DFT results

Task: estimate the HSE result for gallium orthovanadate (GaVO$_{4}$) in I$\bar{4}$ (P = 2 GPa).
Answer: theoretical lowest direct bandgap 5.184 eV

Task: estimate the rev-vdW-DF2 result for SiSbH in R3m (remark: without LO-TO splitting).
Answer: highest Γ-point phonon frequency 2071 1/cm

Q: What does r²SCAN give for CaY2O4 in Cmcm?
A: The volume per atom is 14.1 Å³/atom.

In experiments on Si0.75Ge0.25 (alloy, amorphous), the thermal conductivity is 0.76 W/(m K) (film, differential 3-omega).
Task: estimate the GGA-PBEsol result for GeSi$_{3}$ in Pmn2$_{1}$.
Answer: lowest zone-center optical phonon frequency (negative if imaginary) 94.18 1/cm, direction-averaged lattice contribution to the thermal conductivity at 300 K 53.14 W m-1 K-1 and directionally averaged lattice thermal conductivity at 300 K without isotope scattering 58.00 W m-1 K-1

Q: What does r²SCAN give for In$_{3}$AlPAs$_{3}$ in R3m (+1.5% [1$\bar{1}$00] uniaxial strain)?
A: The volume per atom is 26.5 Å³/atom.

Q: What does PET-MAD-S 1.6 (machine-learned potential) give for the lithium calcium scandium fluoride LiCaScF$_{6}$ in P3?
A: The lowest zone-center optical phonon frequency (negative if imaginary) is 142.3 1/cm.

Q: What does OFR2 give for WNbMo3 in R3m?
A: The formation enthalpy is -0.08 eV atom⁻¹.

Measurements on MgSiO3 (enstatite, Pbca) find a band gap of 8.8 eV (300 K, normal-incidence specular reflectance).
Q: What does HSE12s give for magnesium metasilicate (MgSiO$_{3}$) in Ibam?
A: The theoretical band gap is 6.46 eV.

Task: estimate the AM05 result for KRb3Pt2H4 in P-4m2 (-0.8% uniaxial strain along [100]).
Answer: elastic strain energy 0.155 meV/atom and σ (uniaxial, tension positive) -0.205 GPa

As measured, unstrained RuP4 (r, CdP4 type, P21/c) has a band gap of 0.38 eV (powder, 300 to 500 K, thermal gap, twice the resistivity activation energy, resistivity vs temperature).
Q: What does HSE06@PBE give for ruthenium tetraphosphide (RuP$_{4}$) in P2$_{1}$/c (lattice fixed to that of CdP$_{4}$)?
A: The theoretical band gap is 1.34 eV.

Task: estimate the SOGGA11-X result for Be4Se3O in P-43m (+2% uniaxial strain along [110], other dimensions held).
Answer: theoretical band gap 4.37 eV

Q: What does optB88-vdW give for K5AgO2Po in P4/mmm?
A: The volume per atom is 30.4 Å³/atom.

Q: What does GAM give for the chromium sulfide Cr$_{6}$S in P$\bar{3}$1m?
A: The bulk modulus B is 204 GPa.

Q: What does PET-OMAD-S (machine-learned potential) give for TiRhAl$_{6}$ intermetallic in P4/mmm?
A: The volume per atom is 14.9 Å³/atom.

Q: What does RS-DDH+SOC give for the magnesium zinc sulfide Mg$_{3}$Zn$_{4}$S$_{7}$ in R3m?
A: The theoretical band gap is 3.77 eV.

Q: What does PBEsol+SOC give for ZrSn$_{3}$S$_{5}$Se$_{3}$ in R3m (remark: doubtful: it includes the strain energy of another functional's geometry)?
A: The formation enthalpy is -0.61 eV atom⁻¹.